First-principles data

| Compound | Space group | Case | Theory | Remark | E_surf [J m-2] |
|---|---|---|---|---|---|
| MgPbSe2 | C2/m | (100) surface, 16.2 Å film | r²SCAN | - | 0.60 |
| Ba2MgF6 | P-3m1 | (10-10)-oriented surface, 9.9 Å thick film | optB88-vdW | doubtful: it includes the strain energy of another functional's geometry | 0.89 |
| Sr2MgAu | P4/mmm | (110)-oriented surface, 10.8 Å thick film | r²SCAN | - | 0.51 |
| Co2Si3 | P-3m1 | (0001)-oriented surface, 4.6 Å thick film | PBEsol+SOC | doubtful: it includes the strain energy of another functional's geometry | 1.70 |
| Hf6CN2 | P-31m | (11-20)-oriented surface, 11.1 Å thick film | LDA | doubtful: it includes the strain energy of another functional's geometry | 2.78 |
| hexagonal magnesium diboride | - | (10-11)-oriented surface, 6.3 Å thick film | rMS-RPBEl | doubtful: it includes the strain energy of another functional's geometry | 1.89 |
| La4Pd2Sn5 | C2/m | (110)-oriented surface, 4.3 Å thick film | vdW-DF-C09 | doubtful: it includes the strain energy of another functional's geometry | 1.32 |
| Cu2HfS3 | P21/m | (010)-oriented surface, 3.6 Å thick film | PBEsol | - | 0.42 |
| LaRhAsF | P4/nmm | (101)-oriented surface, 10.9 Å thick film | r²SCAN+SOC | - | 0.97 |
| BaPdGe2 | R-3m | (11-20)-oriented surface, 12.8 Å thick film | LDA | doubtful: it includes the strain energy of another functional's geometry | 0.91 |
| V4Mo | R-3m | (0001)-oriented surface, 4.3 Å thick film | r²SCAN+SOC | - | 2.99 |
| hexagonal trinickel nitride | - | (11-20)-oriented surface, 11.4 Å thick film | r²SCAN+rVV10 | doubtful: it includes the strain energy of another functional's geometry | 2.36 |
| HfNi2Cu | I4/mmm | (100)-oriented surface, 3.8 Å thick film | r²SCAN | - | 2.26 |
| In2Al2N3P | P3m1 | (11-20) surface, 6.8 Å film | HSE06 | doubtful: it includes the strain energy of another functional's geometry | 0.41 |
| AlBN2 | R3m | (11-20)-oriented surface, 4.3 Å thick film | SCAN+rVV10 | doubtful: it includes the strain energy of another functional's geometry | 2.01 |
| Sr2PtZn | Amm2 | (010)-oriented surface, 8.9 Å thick film | PET-MAD-S 1.6 (machine-learned potential) | - | 0.69 |